Calculated properties

[PBE] tetragonal Pb2Cd2Se3S [I4/mmm] (remark: doubtful: it includes the strain energy of another functional's geometry): ΔE_mix vs. P4/mmm PbCdS2 and P4/mmm PbCdSe2 = -0.636 meV per atom